DFT results

| crystal | case | theory | remark | reactive adsorption energy relative to the gas-phase molecule (negative = exothermic) [eV] |
|---|---|---|---|---|
| SiH2Cl2 on fluorine-treated anatase TiO2(001), terminal F density 4.7 nm⁻² | coverage 0.78 per nm², reacted: split into SiH2Cl (on O and Ti) and Cl (on Ti), 1 Si-Cl bond opened | rev-vdW-DF2//r2SCAN+rVV10 | not checked against measurements; the real surface's reconstruction is left out; other products may be lower | -0.62 |
| adsorbed Si2Cl6 on hydroxylated bixbyite-type In2O3(111), 3.4 bridging OH/nm² | coverage 0.56 per nm², reacted: split into SiCl2 (on O), SiOCl3 (with O from the surface, unbound) and Cl (on In), 1 Si-Si and 2 Si-Cl bonds opened and 1 Si-Cl bond formed | rev-vdW-DF2//r2SCAN+rVV10 | not checked against measurements; electrons probably enter the slab's conduction band, so it's sensitive to the cell and method; other products may be lower | -4.12 |
| C2H4/Ti(0001), clean surface | coverage 0.84 per nm², reacted: split into C2H2 (on Ti) and 2 × H (on Ti), 2 C-H bonds opened | RPBE | the same calculation in r2SCAN+rVV10 missed its lab check; the slab's magnetism is unchecked; other products may be lower | -3.29 |
| OH adsorbed on Co(0001) precovered with 1 ML H in fcc hollows | coverage 1.19 per nm², reacted: OH2 (with H from the surface, unbound) | rev-vdW-DF2 | not checked against measurements; other products may be lower | -2.85 |